Simulation summary

1. terbium titanium silicide TbTiSi (No. 129): r2SCAN formation energy per atom -0.73 eV per atom
2. rhodium germanide Rh2Ge (No. 62): OFR2 formation energy per atom -0.44 eV per atom
3. Pt-Au compound Pt2Au3 (No. 166): r2SCAN formation energy per atom 0.03 eV per atom
4. Ca2NbO4 (Pbam): r2SCAN+rVV10 formation energy per atom -3.14 eV per atom